Computed values

Calculations on the aqueous cleavage of the Sn-O bond of Sn(OH)3-OSn(OH)2CH3 (a cluster model of a tin-oxo resist) by H3PO4 (3 further explicit waters, etchant at 1 mol/L, a path on which the metal first binds the new group) with ωB97M-V/SMD//B3LYP-D4 (remark: this method missed its lab check; no saddle was found, so a constrained structure stands in for it; includes the metal's uptake of water; the metal may hold too few waters; forms with a further bridge, which can be much lower, were left out) yield a relative electronic energy of TS2 (Sn-O scission, separated reactants as zero) of -131.3 kJ mol⁻¹.
Calculations on gaseous PtBr4 (name: platinum tetrabromide) with ωB97X-D3(BJ) (remark: a ground state's spin is unsure) yield a Pt Hirshfeld charge of 0.37 e, a Hirshfeld charge per Br atom of -0.09 e, a Hirshfeld spin population on the Pt atom of 0.81 and an integrated spin density on each Br atom (Hirshfeld partitioning) of 0.30.